Relaxed structures from a DFT study of a Ga vacancy near the interface of Si3N4 on the polar faces of Al0.25Ga0.75N

They can include metastable forms and reference structures, such as a clean host or a free molecule. Learned potentials proposed many of the starting structures, and made any amorphous part.

A periodic cell (Al20Ga54H21N146Si50, charge +3), relaxed in HSE06:
291
Lattice="11.4786 0 0 -0.4415 11.4701 0 -0.3003 -0.2072 23.7841" pbc="T T T"
H 7.228 10.344 0.019
N 10.186 1.196 0.477
N 0.044 6.611 0.514
N 9.169 4.403 0.684
N 6.981 1.984 0.835
N 3.824 2.701 0.839
N 0.746 3.506 0.835
N 6.086 5.024 0.772
N 10.543 9.672 0.817
N 4.29 11.069 0.776
N 8.284 7.367 0.907
N 5.222 8.039 0.916
N 2.1 8.891 0.862
N 1.62 0.394 1.016
N 3.093 5.791 0.989
N 7.443 10.424 1.004
Ga 8.742 2.493 1.22
Ga 10.143 7.823 1.245
Al 9.227 10.966 1.279
Ga 6.51 0.277 1.412
Ga 3.354 0.885 1.43
Al 0.389 1.672 1.351
Ga 5.671 3.197 1.389
Ga 2.566 4.076 1.449
Ga 10.954 4.862 1.382
Ga 7.829 5.568 1.429
Al 4.758 6.26 1.441
Ga 1.775 7.034 1.369
Al 0.809 10.165 1.43
Ga 6.966 8.633 1.509
Ga 3.878 9.325 1.488
N 10.128 7.779 3.211
N 9.198 10.915 3.229
N 0.336 1.736 3.282
N 8.783 2.506 3.261
N 10.967 4.821 3.296
N 6.497 0.206 3.376
N 3.463 0.939 3.4
N 5.652 3.332 3.369
N 2.566 4.036 3.407
N 7.842 5.572 3.393
N 4.831 6.326 3.373
N 1.731 7.096 3.367
N 6.94 8.615 3.447
N 3.87 9.314 3.43
N 0.79 10.037 3.38
Ga 10.459 9.558 3.823
Ga 1.65 0.418 3.886
Ga 10.082 1.224 3.913
Ga 6.985 2.017 3.893
Ga 9.219 4.279 3.916
Al 3.04 5.813 3.888
Ga 8.374 7.385 3.855
Ga 7.421 10.445 3.925
Ga 3.891 2.745 3.971
Ga 0.796 3.502 3.951
Al 6.096 5.067 3.958
Ga -0.022 6.567 4.037
Al 5.199 8.072 3.979
Al 2.109 8.822 3.983
Ga 4.319 11.134 4.019
N 3.052 5.816 5.84
N 1.629 0.356 5.903
N 10.087 1.175 5.896
N 6.982 1.966 5.891
N 3.894 2.727 5.927
N 0.783 3.464 5.921
N 9.274 4.294 5.89
N 6.174 5.085 5.859
N 0.07 6.433 5.924
N 8.596 7.612 5.873
N 5.19 8.126 5.881
N 2.131 8.818 5.904
N 10.197 9.286 5.885
N 7.381 10.486 5.915
N 4.345 11.116 5.986
Al 1.709 7.027 6.441
Al 6.498 0.249 6.52
Ga 3.424 0.939 6.536
Ga 0.38 1.693 6.545
Ga 8.749 2.498 6.483
Ga 5.67 3.265 6.502
Ga 2.566 4.034 6.488
Al 11.029 4.787 6.473
Ga 7.946 5.543 6.471
Ga 4.789 6.307 6.493
N 9.57 8.287 6.481
Ga 6.869 8.758 6.501
Al 3.86 9.361 6.506
Ga 0.825 10.051 6.576
Ga 9.097 10.962 6.586
N 6.535 0.216 8.431
N 8.744 2.514 8.434
N 11.001 4.731 8.402
N 7.845 5.552 8.394
N 1.778 7.088 8.363
N 6.902 8.662 8.426
N 3.888 9.335 8.402
N 3.424 0.992 8.506
N 0.406 1.657 8.529
N 5.632 3.279 8.467
N 2.615 3.995 8.47
N 4.857 6.32 8.464
N 0.81 10.151 8.533
N 9.197 10.903 8.518
Ga 9.215 4.299 9.035
Al 6.087 5 9.042
Al 5.154 8.101 9.034
Ga 10.063 1.298 9.125
Ga 6.969 2.003 9.094
Al 3.905 2.749 9.091
Ga 0.879 3.448 9.139
Ga 3.085 5.776 9.089
Ga 0.226 6.338 9.052
Ga 7.975 7.282 9.077
Ga 2.156 8.836 9.146
Ga 7.399 10.438 9.141
Ga 4.306 11.134 9.069
Al 1.754 0.469 9.166
Ga 10.637 10.097 9.425
N 9.197 4.32 10.941
N 6.143 5.009 10.926
N -0.023 6.655 10.887
N 8.368 7.41 10.874
N 5.218 8.091 10.908
N 3.909 2.766 10.988
N 2.97 5.84 11.025
N 4.266 11.048 11.002
N 1.679 0.436 11.069
N 10.058 1.296 11.055
N 7.037 1.99 11.053
N 0.823 3.49 11.124
N 2.182 8.811 11.088
N 7.429 10.426 11.074
N 10.556 9.799 11.289
Ga 10.966 4.846 11.546
Ga 6.448 0.192 11.619
Al 8.776 2.587 11.591
Ga 5.667 3.23 11.65
Ga 7.866 5.607 11.603
Ga 4.79 6.271 11.572
Ga 10.114 7.914 11.601
Ga 6.97 8.624 11.595
Al 3.937 9.273 11.63
Ga 3.473 0.973 11.71
Al 0.354 1.698 11.66
Al 1.691 7.077 11.689
Ga 2.616 4.051 11.8
Ga 9.087 11.076 11.874
Ga 0.997 10.133 11.953
H 0.234 1.449 13.224
H 3.618 1.099 13.279
N 6.103 0.053 13.441
N 8.952 2.952 13.382
N 10.812 5.203 13.443
N 6.984 8.26 13.439
N 8.096 5.774 13.484
N 5.024 6.099 13.451
N 1.387 7.167 13.534
N 9.994 7.808 13.469
N 4.065 8.688 13.553
N 5.58 3.143 13.729
N 2.957 4.287 13.656
N 9.033 0.006 13.828
N 1.586 9.836 13.828
H 6.549 3.401 13.946
H -0.006 4.535 13.883
Si 9.166 4.569 13.939
Si 8.402 7.415 14.019
H 4.268 9.612 13.967
Si -0.21 6.843 14.125
Si 5.491 7.607 14.056
Si 4.554 4.653 14.23
H 0.466 2.638 14.321
Si 2.391 8.341 14.331
H 9.333 10.994 14.402
Si 5.629 1.372 14.5
Si 6.959 11.21 14.514
Si 8.855 1.751 14.593
N 0.56 3.404 14.991
Si 2.182 3.91 15.131
Si 0.904 10.612 15.128
N 7.282 1.405 15.169
N 1.534 0.813 15.382
N 10.678 10.657 15.529
N 9.217 4.319 15.595
N 3.385 2.748 15.698
N 8.469 7.863 15.707
N 4.671 0.483 15.776
N 10.122 1.846 15.766
N 5.695 7.659 15.754
N 6.589 10.182 15.789
N -0.389 6.791 15.859
Si 10.635 3.465 16.033
N 4.704 4.843 15.95
N 2.813 8.045 16.002
Si 3.033 1.191 16.15
Si -0.086 0.81 16.153
H 9.035 5.092 16.223
N 1.948 5.262 16.245
Si 7.039 8.595 16.303
N 1.282 10.013 16.746
Si 9.806 7.582 16.758
Si 4.377 7.931 16.755
Si 5.271 10.87 16.795
Si 4.538 3.352 16.854
H 6.436 2.08 16.959
Si 0.494 5.753 17.011
Si 3.436 5.4 17.063
Si -0.369 10.196 17.155
N 4.239 9.578 17.373
N 11.078 4.218 17.47
Si 2.509 9.162 17.458
N 5.69 2.368 17.593
H 6.812 6.047 17.697
N 2.594 1.364 17.788
N 10.294 8.914 17.789
N -0.14 0.312 17.862
N 9.402 6.424 17.938
N 6.839 0.123 18.039
N 4.054 6.708 17.954
N 7.08 8.771 18.01
N 3.49 4.01 18.059
H 2.044 0.623 18.195
N 0.603 6.753 18.434
H 8.726 2.151 18.579
Si 7.931 5.99 18.654
Si 7.366 10.364 18.741
Si 2.679 2.732 18.803
Si 10.066 3.891 18.914
Si 5.896 1.282 19.025
N 9.658 2.211 18.974
N 8.36 4.429 19.206
Si 10.57 6.513 19.228
N 2.111 8.845 19.185
Si 10.363 0.683 19.278
N 8.977 10.673 19.352
Si 10.105 9.297 19.493
Si 6.5 8.121 19.574
Si 4.273 6.277 19.68
N 4.982 -0.073 19.82
N 1.31 3.026 19.832
Si 1.605 7.264 19.785
N 10.941 4.981 19.933
N 3.83 2.287 19.974
N 5.422 4.903 20.039
N 2.563 5.858 20.121
N 7.497 6.858 20.102
N 4.893 7.924 20.123
N 6.405 2.481 20.239
N 9.893 7.771 20.169
N 6.64 9.749 20.177
Si 7.105 4.056 20.298
N 2.14 0.316 20.356
N -0.027 9.886 20.441
Si 1.717 10.06 20.426
Si 1.136 4.655 20.466
Si 4.899 3.362 20.622
Si 3.772 0.726 20.656
Si 4.783 9.732 20.658
Si 1.131 1.593 20.906
N 10.989 0.933 20.999
H -0.384 10.697 20.957
Si 8.69 7.369 21.319
H 0.148 8.214 21.345
N 0.696 7.356 21.392
N 3.137 9.881 21.525
Si 7.263 10.079 21.774
N 8.373 0.267 22.017
N 7.342 4.325 22.041
N 0.781 4.815 22.18
N 9.544 6.023 22.214
N 8.199 8.73 22.191
H 7.556 0.836 22.255
N 4.064 0.933 22.337
N 4.504 3.636 22.279
N 5.531 10.138 22.267
Si 9.806 1.252 22.358
N 1.662 2.277 22.405
N 10.1 3.028 22.387
H 5.451 6.142 22.407
Si -0.164 6.223 22.47
Si 8.953 4.402 22.684
Si 5.758 4.749 22.788
Si 4.045 10.818 22.8
Si 3.416 2.403 22.894
Si 0.365 3.338 22.889
H 1.86 8.686 23.624
H 10.213 9.472 23.576
H 7.911 7.323 23.68
H 4.944 7.886 23.68

A periodic cell (Al20Ga54H21N146Si50, charge +2, net moment 1 μB), relaxed in HSE06:
291
Lattice="11.4786 0 0 -0.4415 11.4701 0 -0.3003 -0.2072 23.7841" pbc="T T T"
H 7.28 10.315 0.029
N 10.19 1.189 0.483
N 0.045 6.611 0.522
N 9.17 4.401 0.685
N 6.984 1.977 0.825
N 3.828 2.697 0.841
N 0.751 3.503 0.836
N 6.093 5.021 0.776
N 10.549 9.666 0.832
N 4.294 11.066 0.775
N 8.297 7.367 0.919
N 5.235 8.037 0.925
N 2.107 8.889 0.865
N 1.623 0.389 1.003
N 3.101 5.788 0.975
N 7.458 10.415 1.018
Ga 8.743 2.489 1.234
Ga 10.148 7.826 1.292
Al 9.241 10.956 1.316
Ga 6.521 0.268 1.415
Ga 3.353 0.879 1.44
Al 0.395 1.664 1.359
Ga 5.678 3.19 1.398
Ga 10.956 4.857 1.388
Ga 7.837 5.571 1.446
Ga 1.784 7.031 1.375
Al 0.813 10.162 1.446
Ga 2.572 4.077 1.455
Al 4.763 6.258 1.45
Ga 6.98 8.624 1.542
Ga 3.886 9.32 1.496
N 10.132 7.78 3.249
N 0.341 1.729 3.284
N 8.785 2.5 3.262
N 10.969 4.813 3.296
N 9.212 10.904 3.255
N 6.503 0.202 3.373
N 3.464 0.936 3.403
N 5.656 3.328 3.372
N 2.57 4.034 3.409
N 7.847 5.567 3.397
N 4.836 6.322 3.376
N 1.742 7.091 3.364
N 3.878 9.311 3.432
N 0.801 10.033 3.381
N 6.951 8.606 3.467
Ga 1.652 0.408 3.908
Ga 10.085 1.218 3.932
Ga 6.988 2.011 3.906
Ga 9.221 4.275 3.928
Al 3.047 5.81 3.902
Ga 8.388 7.375 3.932
Ga 10.479 9.548 3.909
Ga 3.895 2.741 3.979
Ga 0.799 3.496 3.957
Al 6.104 5.065 3.968
Ga -0.013 6.561 4.046
Al 5.206 8.07 3.997
Al 2.117 8.819 3.992
Ga 7.427 10.441 3.954
Ga 4.324 11.132 4.027
N 3.067 5.808 5.845
N 1.618 0.333 5.912
N 10.076 1.181 5.905
N 6.978 1.968 5.895
N 3.895 2.721 5.932
N 0.79 3.448 5.923
N 9.276 4.293 5.895
N 6.188 5.09 5.865
N 0.109 6.396 5.915
N 8.517 7.609 5.929
N 5.187 8.133 5.891
N 2.133 8.812 5.906
N 10.242 9.37 5.946
N 7.366 10.498 5.924
N 4.34 11.118 5.988
Al 1.724 7.023 6.437
Al 6.5 0.244 6.523
Ga 3.409 0.926 6.535
Ga 0.372 1.677 6.542
Ga 8.749 2.498 6.484
Ga 5.675 3.274 6.502
Ga 2.568 4.03 6.487
Al 11.033 4.773 6.469
Ga 7.979 5.606 6.454
Ga 4.803 6.315 6.491
Ga 6.923 8.721 6.474
Al 3.858 9.36 6.506
Ga 0.736 9.995 6.547
N 9.621 8.239 6.594
Ga 9.128 10.911 6.554
N 6.523 0.226 8.437
N 8.738 2.52 8.439
N 11 4.728 8.401
N 7.849 5.564 8.393
N 1.78 7.088 8.362
N 6.894 8.672 8.427
N 3.884 9.339 8.406
N 3.417 0.994 8.509
N 0.402 1.657 8.532
N 5.629 3.288 8.47
N 2.613 3.997 8.471
N 4.856 6.324 8.467
N 0.8 10.147 8.528
N 9.185 10.916 8.517
Ga 9.208 4.306 9.023
Al 6.096 5.012 9.031
Ga 0.216 6.347 9.029
Ga 8.002 7.309 9.045
Al 5.16 8.109 9.023
Ga 10.055 1.293 9.113
Ga 6.965 2.008 9.089
Al 3.902 2.75 9.084
Ga 0.876 3.447 9.131
Ga 3.086 5.779 9.082
Ga 2.148 8.844 9.131
Ga 7.394 10.442 9.122
Ga 4.301 11.137 9.063
Al 1.744 0.459 9.155
Ga 10.62 10.086 9.402
N 9.195 4.324 10.937
N 6.143 5.014 10.922
N -0.026 6.659 10.875
N 8.37 7.416 10.861
N 5.213 8.094 10.905
N 3.906 2.769 10.986
N 2.968 5.843 11.024
N 4.26 11.052 11.001
N 1.677 0.439 11.067
N 10.055 1.302 11.052
N 7.034 1.994 11.054
N 0.821 3.493 11.122
N 2.177 8.814 11.083
N 7.423 10.431 11.068
N 10.551 9.802 11.279
Ga 10.964 4.852 11.53
Ga 6.445 0.193 11.609
Al 0.35 1.701 11.65
Al 8.774 2.591 11.581
Ga 5.666 3.236 11.637
Ga 7.868 5.617 11.584
Ga 4.789 6.275 11.562
Ga 10.111 7.919 11.59
Ga 6.969 8.626 11.578
Al 3.932 9.274 11.616
Ga 3.47 0.975 11.702
Al 1.686 7.081 11.676
Ga 2.613 4.055 11.79
Ga 0.989 10.135 11.937
Ga 9.083 11.078 11.853
H 0.236 1.462 13.219
H 3.631 1.11 13.275
N 6.098 0.053 13.436
N 8.948 2.955 13.376
N 10.809 5.207 13.434
N 5.02 6.102 13.446
N 6.981 8.265 13.432
N 8.093 5.778 13.473
N 1.384 7.168 13.527
N 9.991 7.812 13.463
N 4.06 8.691 13.548
N 5.574 3.146 13.726
N 2.952 4.29 13.653
N 9.027 0.011 13.822
N 1.579 9.838 13.824
H 6.544 3.403 13.941
H -0.008 4.54 13.871
Si 9.163 4.573 13.927
Si 8.398 7.418 14.008
Si 5.488 7.611 14.046
H 4.264 9.617 13.957
Si -0.214 6.846 14.116
Si 4.55 4.656 14.223
H 0.46 2.644 14.311
Si 2.387 8.345 14.322
H 9.326 10.998 14.392
Si 5.621 1.374 14.487
Si 6.954 11.213 14.507
Si 8.849 1.752 14.583
N 0.556 3.406 14.988
Si 2.177 3.912 15.125
Si 0.899 10.613 15.124
N 7.276 1.408 15.162
N 1.529 0.814 15.381
N 10.673 10.659 15.529
N 9.214 4.326 15.585
N 3.378 2.75 15.696
N 5.691 7.663 15.747
N 8.465 7.865 15.701
N 4.666 0.485 15.772
N 10.115 1.849 15.761
N 6.586 10.186 15.785
N 4.699 4.844 15.946
N -0.392 6.794 15.854
Si 10.629 3.469 16.025
N 2.808 8.047 15.997
Si -0.092 0.813 16.149
Si 3.028 1.193 16.146
H 9.034 5.099 16.211
N 1.943 5.263 16.243
Si 7.035 8.598 16.297
Si 4.373 7.933 16.748
N 1.278 10.016 16.745
Si 4.533 3.354 16.848
Si 9.802 7.585 16.752
Si 5.267 10.873 16.789
H 6.428 2.079 16.951
Si 0.489 5.756 17.006
Si 3.432 5.402 17.059
Si -0.373 10.199 17.154
N 4.236 9.58 17.368
N 11.072 4.22 17.464
Si 2.505 9.162 17.453
N 5.684 2.37 17.588
H 6.81 6.049 17.693
N 2.591 1.366 17.785
N 10.289 8.916 17.785
N -0.145 0.315 17.861
N 9.399 6.428 17.935
N 4.05 6.71 17.949
N 6.834 0.126 18.035
N 7.077 8.774 18.005
N 3.486 4.012 18.055
H 2.043 0.625 18.195
N 0.599 6.755 18.43
H 8.72 2.151 18.586
Si 7.929 5.992 18.651
Si 7.362 10.367 18.737
Si 2.677 2.734 18.803
Si 10.062 3.892 18.909
Si 5.891 1.286 19.021
N 9.656 2.212 18.972
N 8.357 4.431 19.203
Si 10.567 6.515 19.226
N 2.108 8.845 19.182
Si 10.361 0.686 19.28
N 8.973 10.675 19.35
Si 10.101 9.298 19.491
Si 6.498 8.124 19.571
Si 4.271 6.279 19.676
N 4.978 -0.07 19.815
N 1.307 3.028 19.831
Si 1.6 7.265 19.785
N 10.938 4.981 19.928
N 3.83 2.288 19.971
N 5.419 4.905 20.033
N 2.559 5.86 20.119
N 7.495 6.86 20.098
N 4.89 7.926 20.119
N 6.403 2.485 20.233
N 9.889 7.773 20.166
N 6.637 9.752 20.173
Si 7.104 4.059 20.298
N 2.138 0.318 20.354
N -0.03 9.888 20.434
Si 1.715 10.062 20.424
Si 1.13 4.656 20.468
Si 4.898 3.365 20.622
Si 3.77 0.727 20.656
Si 4.779 9.735 20.656
Si 1.128 1.594 20.908
N 10.987 0.932 21
H -0.387 10.699 20.953
Si 8.688 7.369 21.321
H 0.144 8.214 21.345
N 0.691 7.355 21.392
N 3.135 9.883 21.52
Si 7.258 10.083 21.773
N 8.37 0.268 22.02
N 7.343 4.324 22.039
N 0.775 4.816 22.18
N 9.543 6.022 22.212
N 8.194 8.733 22.183
H 7.559 0.829 22.294
N 4.064 0.932 22.335
N 4.506 3.635 22.278
N 5.526 10.14 22.261
Si 9.806 1.247 22.374
N 1.665 2.281 22.402
N 10.102 3.025 22.39
H 5.453 6.136 22.408
Si -0.168 6.225 22.482
Si 8.953 4.4 22.69
Si 5.76 4.745 22.798
Si 4.044 10.818 22.804
Si 3.419 2.402 22.9
Si 0.366 3.337 22.895
H 1.865 8.688 23.628
H 10.213 9.459 23.593
H 7.929 7.323 23.693
H 4.967 7.886 23.69

A periodic cell (Al20Ga54H21N146Si50, charge +2, net moment 1 μB), relaxed in HSE06:
291
Lattice="11.4786 0 0 -0.4415 11.4701 0 -0.3003 -0.2072 23.7841" pbc="T T T"
H 7.376 10.234 0.051
N 10.215 1.199 0.483
N 0.055 6.637 0.548
N 9.184 4.408 0.685
N 7.011 1.972 0.819
N 3.849 2.716 0.833
N 0.769 3.525 0.834
N 6.119 5.03 0.777
N 4.325 11.073 0.775
N 2.149 8.905 0.855
N 10.587 9.68 0.851
N 1.659 0.415 0.986
N 3.129 5.807 0.977
N 8.348 7.376 0.971
N 5.287 8.047 0.95
N 7.503 10.4 1.04
Ga 8.766 2.494 1.228
Al 0.424 1.683 1.345
Al 9.279 10.972 1.326
Ga 6.562 0.257 1.404
Ga 3.392 0.895 1.427
Ga 5.704 3.189 1.383
Ga 2.596 4.093 1.445
Ga 10.966 4.869 1.378
Ga 1.814 7.051 1.353
Ga 10.18 7.865 1.364
Al 0.86 10.189 1.426
Ga 7.859 5.575 1.458
Al 4.793 6.269 1.453
Ga 3.928 9.33 1.499
Ga 7.026 8.618 1.601
N 0.375 1.757 3.268
N 8.809 2.51 3.254
N 10.975 4.843 3.293
N 9.254 10.937 3.262
N 6.557 0.186 3.373
N 3.523 0.953 3.383
N 5.685 3.321 3.354
N 2.593 4.054 3.4
N 7.862 5.568 3.411
N 4.854 6.329 3.381
N 1.762 7.117 3.358
N 10.152 7.874 3.375
N 3.923 9.315 3.435
N 0.875 10.081 3.353
N 7.004 8.588 3.531
Ga 1.714 0.462 3.892
Ga 10.121 1.253 3.933
Ga 7.013 2.003 3.902
Ga 0.822 3.52 3.942
Ga 9.225 4.274 3.935
Al 3.065 5.827 3.894
Ga 3.923 2.756 3.971
Al 6.107 5.053 3.964
Ga 0.007 6.594 3.966
Ga 8.412 7.342 4.02
Al 5.239 8.069 4.022
Al 2.157 8.85 3.984
Ga 10.577 9.687 3.985
Ga 7.483 10.434 3.978
Ga 4.371 11.14 4.026
N 3.028 5.837 5.837
N 1.711 0.445 5.881
N 10.118 1.21 5.894
N 6.994 1.94 5.89
N 3.9 2.739 5.918
N 0.796 3.499 5.905
N 9.251 4.264 5.899
N 6.108 5.032 5.854
N 0.159 6.338 5.863
N 5.206 8.122 5.909
N 2.129 8.862 5.895
N 7.499 10.434 5.943
N 4.399 11.116 5.985
N 8.454 7.352 6.077
Al 6.578 0.203 6.531
Ga 3.473 0.95 6.544
Ga 0.407 1.715 6.541
Ga 8.761 2.45 6.498
Ga 5.663 3.227 6.522
Ga 2.577 4.042 6.502
Al 10.984 4.703 6.512
Ga 7.844 5.421 6.528
Ga 4.782 6.307 6.519
Al 1.769 7.096 6.476
Al 3.881 9.373 6.517
Ga 0.753 10.149 6.49
Ga 9.344 10.854 6.481
Ga 6.938 8.694 6.554
N 9.688 7.466 6.695
N 9.778 7.495 7.942
N 6.544 0.199 8.434
N 8.735 2.48 8.441
N 10.964 4.744 8.401
N 7.755 5.466 8.435
N 1.706 7.107 8.357
N 3.884 9.328 8.405
N 3.43 0.99 8.508
N 0.408 1.682 8.519
N 5.606 3.254 8.479
N 2.595 4 8.469
N 4.802 6.305 8.477
N 6.878 8.64 8.468
N 0.814 10.183 8.494
N 9.225 10.868 8.469
Ga -0.023 6.534 8.92
Ga 9.173 4.276 9.037
Ga 8.109 7.276 8.997
Al 5.158 8.085 9.04
Ga 10.067 1.261 9.097
Ga 6.958 1.985 9.098
Al 3.882 2.748 9.1
Ga 0.843 3.494 9.134
Al 6.04 4.987 9.069
Ga 3.002 5.798 9.09
Ga 2.134 8.857 9.113
Ga 7.421 10.408 9.108
Ga 4.312 11.125 9.066
Al 1.746 0.478 9.151
Ga 10.644 10.054 9.39
N -0.071 6.679 10.838
N 9.173 4.314 10.943
N 8.33 7.386 10.864
N 5.186 8.081 10.915
N 10.047 1.289 11.037
N 3.881 2.766 10.995
N 6.096 4.996 10.95
N 2.928 5.847 11.026
N 4.254 11.046 11
N 1.664 0.443 11.062
N 7.02 1.982 11.059
N 0.797 3.503 11.117
N 2.156 8.821 11.066
N 7.423 10.415 11.057
N 10.543 9.789 11.268
Ga 10.944 4.88 11.498
Ga 6.444 0.174 11.605
Al 0.336 1.708 11.641
Al 8.766 2.581 11.58
Ga 5.645 3.222 11.649
Ga 7.834 5.614 11.581
Ga 4.75 6.27 11.571
Al 1.634 7.087 11.645
Ga 10.067 7.904 11.585
Ga 6.958 8.597 11.56
Al 3.912 9.267 11.612
Ga 3.457 0.968 11.703
Ga 2.586 4.06 11.793
Ga 9.078 11.064 11.841
Ga 0.969 10.133 11.929
H 0.225 1.473 13.212
H 3.621 1.092 13.276
N 6.093 0.049 13.435
N 8.942 2.949 13.375
N 10.793 5.214 13.418
N 6.964 8.269 13.431
N 8.072 5.772 13.476
N 4.994 6.107 13.455
N 1.361 7.176 13.512
N 9.968 7.817 13.464
N 4.041 8.694 13.546
N 5.563 3.142 13.735
N 2.941 4.286 13.655
N 9.022 0.009 13.818
H -0.018 4.549 13.843
N 1.565 9.843 13.819
H 6.534 3.402 13.944
Si 9.152 4.572 13.916
Si 8.377 7.414 14.005
Si 5.473 7.617 14.043
H 4.243 9.621 13.951
Si -0.234 6.851 14.106
Si 4.538 4.658 14.225
H 0.448 2.655 14.306
Si 2.369 8.345 14.312
H 9.321 10.995 14.386
Si 5.62 1.371 14.486
Si 6.95 11.208 14.502
Si 8.844 1.749 14.581
N 0.545 3.413 14.988
Si 2.167 3.916 15.127
Si 0.891 10.62 15.12
N 7.271 1.403 15.163
N 1.524 0.82 15.383
N 10.666 10.668 15.529
N 9.207 4.331 15.578
N 3.367 2.757 15.705
N 5.679 7.667 15.747
N 8.453 7.863 15.703
N 4.66 0.491 15.773
N 10.106 1.855 15.765
N 6.58 10.187 15.787
N 4.692 4.848 15.949
N -0.401 6.801 15.851
Si 10.619 3.477 16.021
N 2.796 8.053 15.993
Si -0.098 0.822 16.147
Si 3.022 1.198 16.15
H 9.022 5.11 16.195
N 1.936 5.267 16.247
Si 7.025 8.598 16.295
Si 9.793 7.591 16.747
Si 4.361 7.939 16.742
N 1.272 10.025 16.744
Si 5.262 10.876 16.785
H 6.418 2.08 16.943
Si 4.527 3.359 16.85
Si 0.481 5.765 17.003
Si 3.426 5.407 17.059
Si -0.379 10.208 17.151
Si 2.498 9.169 17.447
N 4.228 9.585 17.366
N 11.062 4.23 17.462
N 5.681 2.374 17.587
H 6.801 6.059 17.703
N 2.591 1.372 17.793
N 10.284 8.924 17.785
N -0.149 0.323 17.86
N 9.394 6.439 17.938
N 4.04 6.718 17.949
N 6.835 0.13 18.033
N 7.074 8.779 18.006
N 3.485 4.02 18.063
H 2.046 0.629 18.202
N 0.594 6.764 18.432
H 8.73 2.159 18.564
Si 7.925 6.003 18.654
Si 7.363 10.372 18.734
Si 2.671 2.744 18.806
Si 10.061 3.903 18.907
Si 5.9 1.29 19.016
N 9.653 2.222 18.98
N 8.354 4.44 19.201
Si 10.561 6.527 19.225
N 2.105 8.856 19.181
Si 10.361 0.695 19.277
N 8.973 10.685 19.354
Si 10.102 9.308 19.489
Si 6.498 8.133 19.57
Si 4.267 6.291 19.672
N 4.98 -0.056 19.816
N 1.296 3.042 19.83
Si 1.597 7.277 19.782
N 10.931 4.994 19.932
N 3.81 2.308 19.992
N 5.42 4.918 20.035
N 2.555 5.872 20.122
N 7.495 6.87 20.106
N 4.89 7.936 20.117
N 6.397 2.495 20.229
N 9.888 7.785 20.172
N 6.641 9.76 20.174
Si 7.105 4.065 20.295
N 2.139 0.327 20.36
N -0.029 9.899 20.434
Si 1.716 10.072 20.423
Si 1.125 4.672 20.467
Si 4.896 3.379 20.619
Si 3.771 0.741 20.658
Si 4.782 9.745 20.653
Si 1.131 1.608 20.906
N 10.991 0.942 21
H -0.386 10.709 20.952
Si 8.686 7.384 21.327
H 0.144 8.232 21.347
N 0.692 7.374 21.399
N 3.139 9.893 21.521
Si 7.258 10.095 21.774
N 8.377 0.278 22.032
N 7.353 4.33 22.037
N 0.774 4.838 22.186
N 9.545 6.04 22.227
N 8.193 8.744 22.2
H 7.569 0.836 22.323
N 4.069 0.942 22.339
N 4.52 3.649 22.28
N 5.532 10.148 22.26
Si 9.817 1.256 22.368
N 1.672 2.3 22.399
N 10.112 3.037 22.393
H 5.467 6.15 22.414
Si -0.168 6.249 22.487
Si 8.962 4.411 22.687
Si 5.776 4.757 22.795
Si 4.055 10.828 22.801
Si 3.429 2.417 22.892
Si 0.375 3.354 22.891
H 1.916 8.704 23.618
H 10.231 9.443 23.613
H 8 7.346 23.745
H 5.046 7.909 23.716
